Calculated properties

hexagonal Re$_3$ZnZr$_2$ in P6$_3$/mmc, no. 194 was studied in r2SCAN, where its shear modulus equals 86.3 GPa and its Young's modulus equals 229 GPa.
Within r²SCAN+U, monoclinic Cu$_3$MnNaO$_6$Te in C2, no. 5 is found to have a largest atomic moment of 4.26 μB, a magnetisation of 0.00 T and a lead of parallel spins over the best other order of -2 meV per magnetic atom.